First-principles data

## Ag2CuSn in Pmn2_1, No. 31
PBEsol results
a: 4.623 angstrom
cell parameter along the b axis: 4.986 angstrom
lattice parameter c: 5.823 angstrom
mass per unit volume: 9.849 g/cc
average nearest-neighbor distance ⟨dNN⟩: 2.808 angstrom
shortest Sn–X distance (X in the first shell): 2.810 angstrom

## gamma-TiH in P42/mmc, +2.4% biaxial strain in the (001) plane
r2SCAN results
a: 3.021 angstrom
lattice parameter c: 4.462 angstrom
mass per unit volume: 3.987 g/cc
average nearest-neighbor distance ⟨dNN⟩: 1.878 angstrom
shortest Ti–X distance (X in the first shell): 1.878 angstrom
longest Ti–X distance (X = first-shell neighbor): 1.878 angstrom

## MgZnO2 in C2/m, No. 12
r2SCAN results
a: 15.57 angstrom
cell parameter along the b axis: 2.998 angstrom
lattice parameter c: 5.185 angstrom
mass per unit volume: 5.310 g/cc
average nearest-neighbor distance ⟨dNN⟩: 2.111 angstrom
conventional unit cell angle β: 109.4 degrees

## TaWTe4, free-standing 2D crystal
PBEsol results
a: 3.534 angstrom
cell parameter along the b axis: 6.129 angstrom
average nearest-neighbor distance ⟨dNN⟩: 2.727 angstrom
thickness excluding van der Waals radii: 3.821 angstrom

## MgAl2SnO6 in P-3m1, No. 164, -2% biaxial strain in the (0001) plane
PBE+D3(BJ) results
a: 3.038 angstrom
lattice parameter c: 13.89 angstrom
mass per unit volume: 4.381 g/cc
average nearest-neighbor distance ⟨dNN⟩: 1.877 angstrom
shortest Mg–X distance (X in the first shell): 2.078 angstrom
longest Mg–X distance (X = first-shell neighbor): 2.078 angstrom

## LiCrS2 in C2/m, No. 12, +1% uniaxial strain along [001]
PBEsol results
a: 5.807 angstrom
cell parameter along the b axis: 3.438 angstrom
lattice parameter c: 6.017 angstrom
mass per unit volume: 3.403 g/cc
average nearest-neighbor distance ⟨dNN⟩: 2.421 angstrom
shortest Li–X distance (X in the first shell): 2.550 angstrom
experiment: unstrained LiCrS2 (ordered NiAs type, P-3m1): density 3.26 g/cm³ (X-ray density, X-ray diffraction)

## CsTlTiF6 in P3m1, -3% uniaxial strain along [11-20]
PBEsol results
a: 6.032 angstrom
lattice parameter c: 5.181 angstrom
mass per unit volume: 5.192 g/cc
average nearest-neighbor distance ⟨dNN⟩: 2.108 angstrom
shortest Tl–X distance (X in the first shell): 2.819 angstrom
longest Tl–X distance (X = first-shell neighbor): 3.102 angstrom

## GeSi6 in R3m
PBEsol results
a: 3.865 angstrom
lattice parameter c: 66.22 angstrom
mass per unit volume: 2.805 g/cc
average nearest-neighbor distance ⟨dNN⟩: 2.357 angstrom
shortest Ge–X distance (X in the first shell): 2.378 angstrom
longest Ge–X distance (X = first-shell neighbor): 2.400 angstrom

## CoAgAl2 in P4/mmm, No. 123
PBEsol results
a: 2.855 angstrom
lattice parameter c: 6.684 angstrom
mass per unit volume: 6.731 g/cc
average nearest-neighbor distance ⟨dNN⟩: 2.540 angstrom
shortest Ag–X distance (X in the first shell): 2.808 angstrom
longest Ag–X distance (X = first-shell neighbor): 2.855 angstrom

## WMo2AlN4 in Cm, No. 8, +1.5% biaxial strain in the (001) plane
PBE results
a: 12.51 angstrom
cell parameter along the b axis: 3.132 angstrom
lattice parameter c: 5.802 angstrom
mass per unit volume: 7.452 g/cc
average nearest-neighbor distance ⟨dNN⟩: 1.946 angstrom
shortest Mo–X distance (X in the first shell): 1.998 angstrom

## ScGe2NbO6 in Amm2, No. 38
PBE results
a: 7.926 angstrom
cell parameter along the b axis: 5.883 angstrom
lattice parameter c: 6.019 angstrom
mass per unit volume: 4.486 g/cc
average nearest-neighbor distance ⟨dNN⟩: 1.928 angstrom
shortest Nb–X distance (X in the first shell): 1.823 angstrom

## Ta2CuAl in Pmmm, No. 47
PBE results
a: 2.844 angstrom
cell parameter along the b axis: 4.020 angstrom
lattice parameter c: 5.594 angstrom
mass per unit volume: 11.74 g/cc
average nearest-neighbor distance ⟨dNN⟩: 2.784 angstrom

## BiTaO4 (bismuth tantalate) in I-4m2, No. 119, at 5 GPa
PBE results
a: 3.966 angstrom
lattice parameter c: 11.92 angstrom
mass per unit volume: 8.042 g/cc
average nearest-neighbor distance ⟨dNN⟩: 2.034 angstrom
average distance from the Ta site to its 6 nearest neighbors: 1.999 angstrom
experiment: BiTaO4 (phase not stated) at ambient pressure: density 9.149 g/cm³ (from XRD lattice parameters)

## FeCo2 in P-6m2, +2.4% biaxial strain in the (0001) plane
PBEsol results
a: 2.501 angstrom
mass per unit volume: 8.864 g/cc
average nearest-neighbor distance ⟨dNN⟩: 2.456 angstrom
shortest Co–X distance (X in the first shell): 2.434 angstrom

## MnSO4 in F-43m, at 1.5 GPa
r2SCAN results
a: 7.945 angstrom
mass per unit volume: 2.000 g/cc
average nearest-neighbor distance ⟨dNN⟩: 1.547 angstrom
average distance from the Mn site to its 4 nearest neighbors: 1.980 angstrom
experiment: MnSO4 (α, Cmcm) at ambient pressure: density 3.47 g/cm³ (X-ray density, from lattice constants)

## Mg3ZnO4 in P4/mmm, at 2.5 GPa
PBEsol results
a: 2.976 angstrom
lattice parameter c: 8.407 angstrom
mass per unit volume: 4.510 g/cc
average nearest-neighbor distance ⟨dNN⟩: 2.092 angstrom
shortest O–X distance (X in the first shell): 2.080 angstrom
longest O–X distance (X = first-shell neighbor): 2.123 angstrom

## MnSe (manganese selenide) in P6_3/mmc, No. 194, +2.4% biaxial strain in the (11-20) plane
PBEsol results
remark: not the ground state
a: 3.816 angstrom
lattice parameter c: 5.805 angstrom
mass per unit volume: 6.201 g/cc
average nearest-neighbor distance ⟨dNN⟩: 2.605 angstrom
shortest Se–X distance (X in the first shell): 2.605 angstrom
longest Se–X distance (X = first-shell neighbor): 2.650 angstrom
experiment: unstrained MnSe (NiAs type, P63/mmc): a = 3.87, c = 6.3 Å (powder, 4.2 K, neutron diffraction); unstrained MnSe (α, NaCl type, Fm-3m): density 5.456 g/cm³ (X-ray lattice constant)

## Al3Ga3N4As2 in Amm2, No. 38, at 10 GPa
PBEsol results
a: 3.996 angstrom
cell parameter along the b axis: 3.082 angstrom
lattice parameter c: 26.25 angstrom
mass per unit volume: 5.095 g/cc
average nearest-neighbor distance ⟨dNN⟩: 1.980 angstrom
shortest As–X distance (X in the first shell): 2.371 angstrom

## Bi2Sb2STe5 in Pm
PBE+D3(BJ) results
a: 7.387 angstrom
cell parameter along the b axis: 4.257 angstrom
lattice parameter c: 10.24 angstrom
mass per unit volume: 7.076 g/cc
average nearest-neighbor distance ⟨dNN⟩: 2.952 angstrom
conventional unit cell angle β: 104.0 degrees

## ZrNb3Si2Ge2 in Pmm2, No. 25, +1.6% biaxial strain in the (001) plane
PBEsol results
a: 3.663 angstrom
cell parameter along the b axis: 7.808 angstrom
lattice parameter c: 4.689 angstrom
mass per unit volume: 7.075 g/cc
average nearest-neighbor distance ⟨dNN⟩: 2.665 angstrom
shortest Nb–X distance (X in the first shell): 2.644 angstrom

## CrFeHgZn in P4mm, No. 99, at 8 GPa
PBEsol results
remark: not the ground state
a: 3.060 angstrom
lattice parameter c: 5.901 angstrom
mass per unit volume: 11.23 g/cc
average nearest-neighbor distance ⟨dNN⟩: 2.564 angstrom

## Al2AsP in P-4m2, +3% uniaxial strain along [001]
LDA results
a: 3.875 angstrom
lattice parameter c: 5.696 angstrom
mass per unit volume: 3.103 g/cc
average nearest-neighbor distance ⟨dNN⟩: 2.391 angstrom
shortest P–X distance (X in the first shell): 2.377 angstrom
longest P–X distance (X = first-shell neighbor): 2.377 angstrom

## Ge2SiN4 in Pm, No. 6
PBEsol results
a: 7.898 angstrom
cell parameter along the b axis: 3.024 angstrom
lattice parameter c: 7.908 angstrom
mass per unit volume: 4.647 g/cc
average nearest-neighbor distance ⟨dNN⟩: 1.784 angstrom
conventional unit cell angle β: 119.8 degrees

## MoNbAl4 in P2, No. 3, at 2.5 GPa
PBE results
a: 4.907 angstrom
cell parameter along the b axis: 6.888 angstrom
lattice parameter c: 8.475 angstrom
mass per unit volume: 5.161 g/cc
average nearest-neighbor distance ⟨dNN⟩: 2.645 angstrom
shortest Mo–X distance (X in the first shell): 2.619 angstrom

## Ge5Si11 in Pm, No. 6
r2SCAN results
a: 6.711 angstrom
cell parameter along the b axis: 3.878 angstrom
lattice parameter c: 12.82 angstrom
mass per unit volume: 3.345 g/cc
average nearest-neighbor distance ⟨dNN⟩: 2.367 angstrom
conventional unit cell angle β: 90.01 degrees

## α-silicon nitride, -1.5% biaxial strain in the (11-20) plane
PBEsol results
a: 7.708 angstrom
lattice parameter c: 5.551 angstrom
mass per unit volume: 3.221 g/cc
average nearest-neighbor distance ⟨dNN⟩: 1.721 angstrom
shortest Si–X distance (X in the first shell): 1.710 angstrom
longest Si–X distance (X = first-shell neighbor): 1.747 angstrom
experiment: unstrained Si3N4 (α, P31c): a = 7.753, c = 5.618 Å (X-ray diffraction), density 3.18 g/cm³ (ceramic, sintered)

## WMn in Cmmm, No. 65
PBEsol results
a: 3.099 angstrom
cell parameter along the b axis: 4.281 angstrom
lattice parameter c: 4.053 angstrom
mass per unit volume: 14.75 g/cc
average nearest-neighbor distance ⟨dNN⟩: 2.551 angstrom
shortest interatomic distance involving W: 2.551 angstrom

## HfTiO4 in Pmc21, -0.75% biaxial strain in the (100) plane
r2SCAN results
a: 3.870 angstrom
cell parameter along the b axis: 9.261 angstrom
lattice parameter c: 6.088 angstrom
mass per unit volume: 4.420 g/cc
average nearest-neighbor distance ⟨dNN⟩: 1.894 angstrom
shortest Hf–X distance (X in the first shell): 1.919 angstrom
experiment: unstrained HfTiO4 (Pbcn): density 7.21 g/cm³

## Ba4Sc2Co2O9 in Fmmm
PBE+U results
a: 8.325 angstrom
cell parameter along the b axis: 8.474 angstrom
lattice parameter c: 15.80 angstrom

## Cs2V5O13 in I4mm, No. 107
PBE+U results
a: 8.022 angstrom
lattice parameter c: 12.35 angstrom
experiment: a = 7.762, c = 11.74 Å (tetragonal, X-ray diffraction)

## GaAlNP in P3m1, No. 156
PBEsol results
a: 3.509 angstrom
lattice parameter c: 11.63 angstrom
mass per unit volume: 3.794 g/cc
average nearest-neighbor distance ⟨dNN⟩: 2.068 angstrom

## Bi2Sb2SeTe5, free-standing 2D crystal, +1.5% uniaxial strain along a shortest lattice vector
PBEsol results
a: 4.305 angstrom
cell parameter along the b axis: 7.327 angstrom
average nearest-neighbor distance ⟨dNN⟩: 3.004 angstrom
thickness excluding van der Waals radii: 7.417 angstrom
shortest Se–X distance (X in the first shell): 3.040 angstrom
longest Se–X distance (X = first-shell neighbor): 3.095 angstrom